Simulation summary

Calculations on an O atom (of a hydroxyl; neighbours Zn at 2.05 Å (which has 4 O), In at 2.10 Å (5 O), Zn at 2.10 Å (4 O); H at 1.042 Å; 1.04 Å from the defect) at interstitial H (charge +1; as a hydroxyl; nearest metals Zn at 2.5 Å, In at 2.6 Å, Ga at 2.6 Å, Zn at 2.6 Å and Zn at 2.8 Å) in a-InGaZnO4 (low density, 4.75 g/cc) (broadened by 1 eV, energy scale aligned to the experimental peak of ZnO) with r2SCAN with a full core hole (remark: not checked against measurements; a learned potential made the glass; includes a lasting rearrangement of the glass) yield an O K-edge σ_abs at peak 1 of 3 of 0.70 Mb, an O K-edge XAS peak cross-section (peak 2 of 3) of 0.79 Mb and a maximum cross-section of the 3rd of 3 peaks in the O K-edge absorption spectrum of 1.63 Mb.
Calculations on a Ru atom (bonded to 1 O at 2.27 Å and 9 Ru at 2.58 to 2.77 Å; in the electrode's outer plane) in a stack of Ru(0001)/a-SiO2/Ru(0001) (+1.1 O/nm²) with PBEsol ΔSCF on r2SCAN geometries (remark: atoms' shifts narrowly missed their lab check; one small model of the interface) yield a Ru 3d core-level shift relative to the free RuO4 molecule (solid BE from EF, molecular BE from E_vac) of -14.86 eV, a Ru 3d binding energy shift relative to the average peak position in the electrode interior of -0.27 eV, a Ru 3d core-level shift in the initial-state approximation, referenced to the mean line inside the electrode of -0.16 eV and a total minus initial-state Ru 3d core-level shift, both referenced to the mean line inside the electrode of -0.11 eV.